Computed values

compound, symmetry, method, result
CuAgZn2, P4/mmm, DFT-r2SCAN, main component Vzz of the EFG tensor at Zn 0.16 ×10²¹ V/m²; Zn-site field-gradient asymmetry parameter 0.50; size of the Zn NMR quadrupolar coupling CQ 0.473 MHz; Zn NQR frequency ν_NQR (highest line) 0.136 MHz
Fr4TlF5, I4, DFT-r2SCAN, main component Vzz of the EFG tensor at Fr -10.1 ×10²¹ V/m²; Fr-site field-gradient asymmetry parameter 0.70; main component Vzz of the EFG tensor at Tl -17.0 ×10²¹ V/m²; Tl-site field-gradient asymmetry parameter 0.00